Within DFT (LDA), Eu-doped polar orthorhombic Hf0.5Zr0.5O2 (Pca2₁) with Eu on 12.5% of cation sites and charge-compensating vacancies on 3.12% of O sites (stress-free, one quasi-random Hf14Zr14Eu4O62 cell) (remark: not checked against measurements) is found to have an average high-frequency dielectric constant ε_∞ of 5.18.
Within DFT-r2SCAN, tetragonal (P42/nmc) ZrO2 with Zn on 6.25% of the cation sites and Mo on 6.25% of the cation sites (stress-free, one quasi-random Zr28Zn2Mo2O64 cell) (remark: not checked against measurements; the tetragonal cell is distorted, and is tetragonal only on average; the cell is held, and may deform if free) is found to have an average high-frequency dielectric constant ε_∞ of 5.11.
polar orthorhombic (space group No. 29) Hf0.5Zr0.5O2 co-substituted with La (6.25% of cation sites) and Gd (6.25% of cation sites) plus compensating O-site vacancies (3.12% of O sites) (stress-free, one quasi-random Hf14Zr14La2Gd2O62 cell) was studied in DFT (LDA) (remark: not checked against measurements), where its average high-frequency dielectric constant ε_∞ equals 5.19.
Within DFT (LDA), the tetragonal P42/nmc phase of HfO2 with Mg on 3.12% of the cation sublattice, 1.56% of O sites vacant for charge compensation and a further 1.56% vacant without compensation (stress-free, one quasi-random Hf31MgO62 cell) (remark: not checked against measurements; the cell is held, and may deform if free; the atoms moved further after the cell was relaxed, which leaves some stress) is found to have an average high-frequency dielectric constant ε_∞ of 5.38.
monoclinic Hf0.75Zr0.25O2, space group P21/c, with Ti substituted on 3.12% of the cation sublattice (stress-free, one quasi-random Hf23Zr8TiO64 cell) was studied in DFT-PBEsol (remark: not checked against measurements), where its average high-frequency dielectric constant ε_∞ equals 5.11.
Within DFT-r2SCAN, polar orthorhombic (Pca21) HfO2 with Sr on 6.25% of the cation sites and W on 6.25% of the cation sites (stress-free, one quasi-random Hf28Sr2W2O64 cell) (remark: not checked against measurements) is found to have an average high-frequency dielectric constant ε_∞ of 4.79.
Within DFT (LDA), V,N-codoped monoclinic ZrO2 (P21/c) with V on 3.12% of cation sites and N on 1.56% of anion sites (stress-free, one quasi-random Zr31VO63N cell) (remark: not checked against measurements) is found to have an average high-frequency dielectric constant ε_∞ of 5.43.
Within DFT-PBEsol, tetragonal (P42/nmc) Hf0.75Zr0.25O2 with Ga on 12.5% of the cation sites and compensating vacancies on 3.12% of the O sites (stress-free, one quasi-random Hf21Zr7Ga4O62 cell) (remark: not checked against measurements; the tetragonal cell is distorted, and is tetragonal only on average) is found to have an average high-frequency dielectric constant ε_∞ of 5.14.
the P42/nmc polymorph of HfO2 with an overall cation-site La occupancy of 6.25%, a compensating O-site vacancy fraction of 1.56% and the dopants ordered to fill contiguous cation planes one at a time, perpendicular to the polar polymorph's c axis (stress-free, Hf30La2O63 cell) was studied in DFT (LDA) (remark: not checked against measurements; the tetragonal cell is distorted, and is tetragonal only on average), where its average high-frequency dielectric constant ε_∞ equals 5.17.
monoclinic HfO2, space group P21/c, with Mg on 3.12% and Nb on 6.25% of cation sites (stress-free, one quasi-random Hf29Nb2MgO64 cell) was studied in DFT-r2SCAN (remark: not checked against measurements), where its average high-frequency dielectric constant ε_∞ equals 4.63.
Within r²SCAN+rVV10, tetragonal (P42/nmc) ZrO2 with Ge on 3.12% of the cation sites and Sn on 3.12% of the cation sites (stress-free, one quasi-random Zr30GeSnO64 cell) (remark: not checked against measurements) is found to have an average high-frequency dielectric constant ε_∞ of 5.05.
Within DFT-HSE06, monoclinic HfO2, space group P21/c, with Ba on 3.12% and Mo on 3.12% of cation sites (stress-free, one quasi-random Hf30BaMoO64 cell) (remark: not checked against measurements) is found to have an average high-frequency dielectric constant ε_∞ of 4.36.